Formula, Space group, Case, Theory, Calculated max. energy gap near E_F [eV], Calculated E_gap (HOMO-LUMO) [eV]
MgCdZnO3, P3m1, "neutral O vacancy (next to 3 Mg and 1 Zn), 36-atom cell", r2SCAN0+D4, 1.185, 1.185